{"formula": "rock-salt MgO", "case": "niobium substituting for magnesium (Nb_Mg), 1×10²⁰ cm⁻³ of defects in the +3 charge state, neglecting phonon-carrier scattering", "xc": "HSE06 (partly with r2SCAN force constants) + T-matrix and Boltzmann transport", "remark": "the same calculation in r2SCAN missed its lab check on dopants that give free carriers; the defect's scattering is probably a little low", "lattice thermal conductivity at 300 K (with only the defect's force-constant change) [W/(m K)]": 43.1}
{"formula": "V_N near the interfaces of Si3N4 on polar-terminated Al0.25Ga0.75N", "case": "N-face (000-1) Al0.25Ga0.75N/a-Si3N4 interface 2, site 2.3 Å into the Si3N4, bonded to 3 Si", "xc": "HISS", "remark": "one site in one model; a metastable level in HSE06; the glass itself may hold the carrier; the defect moves or rebonds away from this site; not converged with the cell's size; the same calculation in HSE06 missed its lab check", "transition level above valence band of Al0.25Ga0.75N (-2/-3) [eV]": 4.59}
{"formula": "first transition state in the aqueous cleavage of the Si-Si bond of SiHF-Si on an edge of a ten-atom cage cut from silicon and capped with H, as on a (100) face (a cluster model of silicon) by OH⁻", "case": "3 further explicit waters, etchant at 1 mol/L, associative path; at this point: Si-O forms and 2 H transfers", "xc": "ωB97M-V/SMD//B3LYP-D4", "Si-Si Wiberg bond order (bond to the leaving group)": 0.96, "intrinsic atomic orbital charge on the central Si [e]": 0.77, "intrinsic atomic orbital charge on the leaving Si [e]": 0.01, "Si-O Wiberg bond order (forming bond)": 0.10}
{"formula": "F⁻-mediated aqueous Si–N bond hydrolysis in the SiF3-N(SiH3)2 cluster model of SiN_x", "case": "plus 3 explicit H2O, etchant conc. 1 M, proceeding associatively", "xc": "ωB97M-V/SMD//B3LYP-D4", "remark": "this method missed its lab check; no saddle was found, so a constrained structure stands in for it", "electronic energy of the first transition state relative to the separated reactants (Si-F forms) [kJ/mol]": -29.8}
{"formula": "Al(CH3)3* + MoO2Cl2* → Al(CH3)3Cl* + MoO2Cl* on Mo(110)", "xc": "r2SCAN+rVV10//rev-vdW-DF2", "remark": "the same calculation in rev-vdW-DF2 missed its lab check; only an estimate, as no saddle converged; the top lies below the separated reactants or products", "activation barrier from the separately adsorbed reactants [eV]": 0.94}
{"formula": "Na–Nb pair (neutral atoms, isolated)", "case": "lowest-energy state found, zero impact parameter, as a function of c.m. collision energy", "xc": "scalar-relativistic MP2", "remark": "not checked against measurements; less sure, as one determinant describes the pair poorly", "distance of closest approach (at 1 eV) [Å]": 2.150, "distance of closest approach (at 3 eV) [Å]": 1.881, "distance of closest approach (at 10 eV) [Å]": 1.536}
{"formula": "the reaction SiI3N(C(CH3)(NCH3))(CH3)* → SiI2N(C(CH3)(NCH3))(CH3)* + I* on Si-terminated CoSi2(111)", "xc": "harmonic transition-state theory on r2SCAN+rVV10//rev-vdW-DF2", "remark": "the same calculation in rev-vdW-DF2 missed its lab check on barriers", "log10 of the backward rate constant in s⁻¹ (300 °C, per site at unit coverages)": -11.9, "log10 of the reaction probability per collision from the gas (300 °C)": -3.5}
{"formula": "dissociation of adsorbed Al(C2H5)2I into adsorbed Al(C2H5)2 and I on the Al/Sc-terminated Al3Sc(111) surface", "xc": "RPBE//rev-vdW-DF2", "remark": "no saddle, as the path falls straight to the products", "energy of the proposed path's top relative to the gas-phase reactant [eV]": -0.65}
{"formula": "zinc-blende GaAs", "case": "interstitial oxygen (O_i), charge state q = 0", "xc": "r²SCAN", "remark": "its structure depends on the supercell's size", "distance from O to As (the nearest As) [Å]": 1.76, "distance from O to Ga (the nearest Ga) [Å]": 1.84, "distance from O to Ga (the 2nd nearest Ga) [Å]": 2.90, "distance from O to As (the 2nd nearest As) [Å]": 2.92, "distance from O to Ga (the 3rd nearest Ga) [Å]": 3.20}
{"formula": "Ge–Ag pair (neutral atoms, isolated)", "case": "interaction energy as a fraction of the bare internuclear repulsion, lowest state identified", "xc": "scalar-relativistic r2SCAN", "remark": "not checked against measurements", "screening function (0.7 Å apart)": 0.0225, "screening function (0.8 Å apart)": 0.0158, "screening function (0.9 Å apart)": 0.0112, "screening function (1 Å apart)": 0.00781, "screening function (1.1 Å apart)": 0.00530, "screening function (1.2 Å apart)": 0.00357}
{"formula": "Zr adatom on Al-terminated D023 Al3Zr(112)", "case": "unreconstructed surface, lowest-energy termination", "xc": "PBEsol + transition-state theory with r2SCAN vibrations", "remark": "the same calculation in r2SCAN missed its lab check on pure metals' adatoms; uses lower magnetic states in which it wasn't relaxed", "log10 of the defect's own diffusion coefficient in cm²/s at 300 °C (along [-110])": -9.1, "log10 of the surface mass-transport diffusivity δD in cm³/s at 100 °C (along [-110], stoichiometric crystal)": -45.7, "log10 of the surface mass-transport diffusivity δD in cm³/s at 300 °C (along [-110], stoichiometric crystal)": -33.3, "log10 of the surface mass-transport diffusivity δD in cm³/s at 400 °C (along [-110], stoichiometric crystal)": -29.8}
{"formula": "methylated amorphous SiO2 as a model for SiOCH, with 2.8 Si–CH3 nm⁻² and 1.4 OH nm⁻²", "case": "reaction O-H* + Ru(EtCp)2 → O-Ru(EtCp)* + EtCpH (Ru(EtCp)2 = bis(ethylcyclopentadienyl)ruthenium) at a full inhibitor layer of tris(dimethylamino)(methyl)silane (bound by SiMe(NMe2)3 + H* → SiC5H15N2* + C2H7N; 0.7 per nm²), surface cell area 1.45 nm², p = 10 Pa", "xc": "transition-state theory on r2SCAN+rVV10", "remark": "not checked against measurements; one patch of a glass that a learned potential made; the slab may have a lower form; with estimated vibrations", "log10 of the net rate per site in s⁻¹, ignoring competing reactions (150 °C)": -25.2, "log10 of the net rate per site in s⁻¹, ignoring competing reactions (250 °C)": -19.6, "log10 of the net rate per site in s⁻¹, ignoring competing reactions (350 °C)": -15.8}